Computed values

Q: What does r2SCAN give for BaCaMg6 in Amm2?
A: The unsigned quadrupole coupling constant (QCC) of Ca is 1.14 MHz and the frequency of the uppermost Ca NQR line is 0.242 MHz.